Simulation summary

Pd3NiMg4 in R-3m by r²SCAN -> occupation n_3d per Ni atom 9.1, EF-referenced center of mass of the occupied Ni 3d partial DOS -1.45 eV, occupation n_4d per Pd atom 9.7, EF-referenced center of mass of the occupied Pd 4d partial DOS -3.35 eV
Zn4CaGe2 in P2/m by r²SCAN -> occupation n_3d per Zn atom 10, EF-referenced center of mass of the occupied Zn 3d partial DOS -7.99 eV, occupation n_4s per Ge atom 1.7, EF-referenced center of mass of the occupied Ge 4s partial DOS -8.95 eV, occupation n_4p per Ge atom 3.9, EF-referenced center of mass of the occupied Ge 4p partial DOS -3.37 eV
Bi2AcNa3Te6 in C2/m by r2SCAN+rVV10 -> occupation n_5s per Te atom 1.8, centroid of the occupied Te 5s PDOS (E_VBM = 0) -9.81 eV, occupation n_5p per Te atom 4.7, centroid of the occupied Te 5p PDOS (E_VBM = 0) -1.33 eV
CaN2Br2 in C2/m by r2SCAN+rVV10 -> occupation n_2p per N atom 3.0, centroid of the occupied N 2p PDOS (E_VBM = 0) -4.04 eV, occupation n_4p per Br atom 5.7, centroid of the occupied Br 4p PDOS (E_VBM = 0) -0.85 eV
Pt2Ir2La2P3 in I-4m2 by r²SCAN -> occupation n_5d per La atom 2.2, EF-referenced center of mass of the occupied La 5d partial DOS -3.58 eV, occupation n_4f per La atom 0.2, EF-referenced center of mass of the occupied La 4f partial DOS -2.55 eV, occupation n_5d per Ir atom 7.8, EF-referenced center of mass of the occupied Ir 5d partial DOS -3.58 eV
Mo5Ta2Ti5 in C2/m by r²SCAN -> occupation n_3d per Ti atom 2.8, EF-referenced center of mass of the occupied Ti 3d partial DOS -1.41 eV, occupation n_5d per Ta atom 4.1, EF-referenced center of mass of the occupied Ta 5d partial DOS -1.77 eV, occupation n_4d per Mo atom 5.4, EF-referenced center of mass of the occupied Mo 4d partial DOS -1.99 eV
MnAu4Ga in P-1 by r²SCAN -> occupation n_3d per Mn atom 5.5, EF-referenced center of mass of the occupied Mn 3d partial DOS -3.57 eV, occupation n_5d per Au atom 9.7, EF-referenced center of mass of the occupied Au 5d partial DOS -4.91 eV, occupation n_4s per Ga atom 1.4, EF-referenced center of mass of the occupied Ga 4s partial DOS -6.71 eV
Ca2PdP2 in C2/m by r²SCAN -> occupation n_4d per Pd atom 9.4, EF-referenced center of mass of the occupied Pd 4d partial DOS -3.96 eV, occupation n_3p per P atom 4.3, EF-referenced center of mass of the occupied P 3p partial DOS -4.01 eV
Sn2Zn2BaO7 in I4/mmm by r²SCAN -> occupation n_5p per Ba atom 5.9, centroid of the occupied Ba 5p PDOS (E_VBM = 0) -10.79 eV, occupation n_3d per Zn atom 10, centroid of the occupied Zn 3d PDOS (E_VBM = 0) -4.57 eV, occupation n_5s per Sn atom 0.6, centroid of the occupied Sn 5s PDOS (E_VBM = 0) -6.84 eV
GaAu4La5 in P4/mmm by r²SCAN -> occupation n_5d per La atom 2.2, EF-referenced center of mass of the occupied La 5d partial DOS -2.34 eV, occupation n_4f per La atom 0.2, EF-referenced center of mass of the occupied La 4f partial DOS -1.87 eV, occupation n_5d per Au atom 9.6, EF-referenced center of mass of the occupied Au 5d partial DOS -4.85 eV
YRb3Sb2O6 in P-3m1 by r²SCAN -> occupation n_4p per Rb atom 6.0, centroid of the occupied Rb 4p PDOS (E_VBM = 0) -9.72 eV, occupation n_4d per Y atom 1.3, centroid of the occupied Y 4d PDOS (E_VBM = 0) -2.68 eV, occupation n_5s per Sb atom 1.3, centroid of the occupied Sb 5s PDOS (E_VBM = 0) -6.40 eV
Ga5MnU in P4/mmm by r²SCAN -> occupation n_6d per U atom 3.2, EF-referenced center of mass of the occupied U 6d partial DOS -3.17 eV, occupation n_5f per U atom 2.9, EF-referenced center of mass of the occupied U 5f partial DOS -0.76 eV, occupation n_3d per Mn atom 5.7, EF-referenced center of mass of the occupied Mn 3d partial DOS -2.37 eV
V3Ta2C4 in C2/m by r²SCAN -> occupation n_5d per Ta atom 3.9, EF-referenced center of mass of the occupied Ta 5d partial DOS -3.98 eV, occupation n_3d per V atom 3.8, EF-referenced center of mass of the occupied V 3d partial DOS -3.48 eV, occupation n_2p per C atom 3.3, EF-referenced center of mass of the occupied C 2p partial DOS -4.86 eV
PuPa2LiS4 in P2/m by r²SCAN -> occupation n_3p per S atom 4.3, EF-referenced center of mass of the occupied S 3p partial DOS -4.55 eV
Ce6SbS12 in R-3 by r2SCAN+rVV10 -> occupation n_5d per Ce atom 1.9, occupation n_4f per Ce atom 1.0, EF-referenced center of mass of the occupied Ce 4f partial DOS -0.69 eV, occupation n_5s per Sb atom 1.6, EF-referenced center of mass of the occupied Sb 5s partial DOS -9.52 eV, occupation n_5p per Sb atom 2.3
ScYCTe in P-3m1 by r²SCAN -> occupation n_5p per Te atom 4.6, EF-referenced center of mass of the occupied Te 5p partial DOS -3.21 eV
Sn2Cu6Ca in P4/mmm by r²SCAN -> occupation n_3d per Cu atom 9.8, EF-referenced center of mass of the occupied Cu 3d partial DOS -3.02 eV, occupation n_5s per Sn atom 1.5, EF-referenced center of mass of the occupied Sn 5s partial DOS -7.84 eV, occupation n_5p per Sn atom 3.5, EF-referenced center of mass of the occupied Sn 5p partial DOS -2.96 eV
Al4In3AgBa2 in P-4m2 by r²SCAN -> occupation n_5p per Ba atom 5.9, EF-referenced center of mass of the occupied Ba 5p partial DOS -13.66 eV, occupation n_4d per Ag atom 9.8, EF-referenced center of mass of the occupied Ag 4d partial DOS -4.99 eV, occupation n_5s per In atom 1.1, EF-referenced center of mass of the occupied In 5s partial DOS -6.02 eV
MgK3Rb3Br8 in R-3m by r2SCAN+rVV10 -> occupation n_4p per Rb atom 6.0, centroid of the occupied Rb 4p PDOS (E_VBM = 0) -8.84 eV, occupation n_3p per K atom 6.0, centroid of the occupied K 3p PDOS (E_VBM = 0) -11.55 eV, occupation n_4p per Br atom 5.8, centroid of the occupied Br 4p PDOS (E_VBM = 0) -0.65 eV
Mo2InLiO8 in P2_1/c by r²SCAN -> occupation n_5s per In atom 0.5, centroid of the occupied In 5s PDOS (E_VBM = 0) -5.15 eV, occupation n_5p per In atom 0.7, centroid of the occupied In 5p PDOS (E_VBM = 0) -3.49 eV, occupation n_4d per Mo atom 3.4, centroid of the occupied Mo 4d PDOS (E_VBM = 0) -3.37 eV
C3H4N4O in P2_1/c by r2SCAN+rVV10 -> occupation n_2p per N atom 3.7, centroid of the occupied N 2p PDOS (E_VBM = 0) -4.11 eV
C18H22NiO14 in P-1 by r2SCAN+rVV10 -> occupation n_2p per O atom 4.7, centroid of the occupied O 2p PDOS (E_VBM = 0) -4.37 eV
Pd2LaGeSi in I4mm by r²SCAN -> occupation n_4s per Ge atom 1.3, EF-referenced center of mass of the occupied Ge 4s partial DOS -8.94 eV, occupation n_4p per Ge atom 2.9, EF-referenced center of mass of the occupied Ge 4p partial DOS -3.06 eV, occupation n_3p per Si atom 2.8, EF-referenced center of mass of the occupied Si 3p partial DOS -3.28 eV
Sn2Ni9Ti in P4/mmm by r²SCAN -> occupation n_3d per Ti atom 2.9, EF-referenced center of mass of the occupied Ti 3d partial DOS -2.64 eV, occupation n_3d per Ni atom 8.9, EF-referenced center of mass of the occupied Ni 3d partial DOS -1.86 eV, occupation n_5s per Sn atom 1.5, EF-referenced center of mass of the occupied Sn 5s partial DOS -8.60 eV
Sc2Ga3 in Fdd2 by r²SCAN -> occupation n_3d per Sc atom 1.9, EF-referenced center of mass of the occupied Sc 3d partial DOS -1.65 eV, occupation n_4s per Ga atom 1.1, EF-referenced center of mass of the occupied Ga 4s partial DOS -6.54 eV, occupation n_4p per Ga atom 2.3, EF-referenced center of mass of the occupied Ga 4p partial DOS -3.13 eV
Zn3LiF8 in Cm by r²SCAN -> occupation n_3d per Zn atom 9.8, EF-referenced center of mass of the occupied Zn 3d partial DOS -3.70 eV, occupation n_2p per F atom 5.7, EF-referenced center of mass of the occupied F 2p partial DOS -2.37 eV
TiAlCa2Si2O9F in P-1 by r²SCAN -> occupation n_3p per Al atom 0.6, centroid of the occupied Al 3p PDOS (E_VBM = 0) -4.77 eV, occupation n_3d per Ti atom 1.9, centroid of the occupied Ti 3d PDOS (E_VBM = 0) -2.99 eV, occupation n_3p per Si atom 0.9, centroid of the occupied Si 3p PDOS (E_VBM = 0) -3.91 eV
Mn2Rb3Cl9 in C2/c by r2SCAN+U+rVV10 -> occupation n_4p per Rb atom 6.0, centroid of the occupied Rb 4p PDOS (E_VBM = 0) -9.08 eV, occupation n_3d per Mn atom 5.1, centroid of the occupied Mn 3d PDOS (E_VBM = 0) -3.72 eV, occupation n_3p per Cl atom 5.6, centroid of the occupied Cl 3p PDOS (E_VBM = 0) -2.02 eV
ZrGe2 in Cmcm by r²SCAN -> occupation n_4d per Zr atom 3.2, EF-referenced center of mass of the occupied Zr 4d partial DOS -2.89 eV, occupation n_4s per Ge atom 1.4, EF-referenced center of mass of the occupied Ge 4s partial DOS -9.13 eV, occupation n_4p per Ge atom 2.7, EF-referenced center of mass of the occupied Ge 4p partial DOS -3.81 eV
Sn4IrNi3Ca2 in P-4m2 by r²SCAN -> occupation n_3d per Ni atom 9.0, EF-referenced center of mass of the occupied Ni 3d partial DOS -1.79 eV, occupation n_5d per Ir atom 8.3, EF-referenced center of mass of the occupied Ir 5d partial DOS -2.67 eV, occupation n_5s per Sn atom 1.5, EF-referenced center of mass of the occupied Sn 5s partial DOS -7.82 eV
C14H12ClNO3S in P-1 by r2SCAN+rVV10 -> occupation n_2p per C atom 2.8, centroid of the occupied C 2p PDOS (E_VBM = 0) -4.33 eV, occupation n_1s per H atom 0.7, centroid of the occupied H 1s PDOS (E_VBM = 0) -5.36 eV, occupation n_2p per O atom 4.7, centroid of the occupied O 2p PDOS (E_VBM = 0) -3.45 eV
Ga2Cu5Pd in Pbam by r²SCAN -> occupation n_4d per Pd atom 9.4, EF-referenced center of mass of the occupied Pd 4d partial DOS -3.70 eV, occupation n_3d per Cu atom 9.7, EF-referenced center of mass of the occupied Cu 3d partial DOS -3.31 eV, occupation n_4s per Ga atom 1.3, EF-referenced center of mass of the occupied Ga 4s partial DOS -7.17 eV